Formula, Symmetry, Method, Remark, Mixing energy relative to In3Al2N3P2 and In3Al2As3P2 in the Cm structure [meV atom⁻¹]
In3Al2AsN2P2, Cm, optB86b-vdW, doubtful: it includes the strain energy of another functional's geometry, 63.77